Calculated properties

r2SCAN predicts that an O atom (bonded to 2 In and 3 Zn; 3.34 Å from the defect) at interstitial H (charge +1; as a hydroxyl; nearest metals Ga at 2.4 Å, Ga at 2.6 Å, Zn at 2.6 Å, Zn at 2.9 Å and Ga at 3.0 Å) in amorphous InGaZnO4 of low density (5.53 g/cm³) (remark: such values missed their lab check; a learned potential made the glass) has a ¹⁷O C_Q of -1.32 MHz and a η_Q of 0.81.
LAK on r2SCAN geometries gives an O atom (bonded to 1 Ga and 2 Zn; 3.27 Å from the defect) at an O vacancy holding one H (charge +1; as H on metal; the missing O was bonded to 2 Ga and 2 Zn; nearest metals Ga at 1.7 Å, Zn at 2.5 Å, Zn at 2.7 Å, Zn at 3.4 Å and Ga at 3.6 Å) in amorphous gallium zinc oxide with an atomic Ga:Zn ratio of 1:2 (remark: such values missed their lab check; a learned potential made the glass; includes a lasting rearrangement of the glass) a ¹⁷O C_Q of 4.60 MHz.
r2SCAN with semicore states gives an O atom (bonded to 1 In and 2 Ga at 1.86 to 2.15 Å) in amorphous In-Ga-Zn oxide (In:Ga:Zn = 2:3:1) (defect-free, quenched sample 2) (remark: such values missed their lab check; a learned potential made the glass) a ¹⁷O C_Q of 5.17 MHz.